DFT results

compound, symmetry, system, theory, surface energy [J/m²]
Sb14Te13S8, "R-3, No. 148", (0001) facet, r2SCAN+rVV10, 0.15